Calculated properties

Formula, Symmetry, Method, Remark, Energy of mixing from MgCdSeTe and MgCdSeS in the Cc structure [meV/atom]
Mg2Cd2Se2TeS, P1, AM05+SOC, doubtful: it includes the strain energy of another functional's geometry, 11.05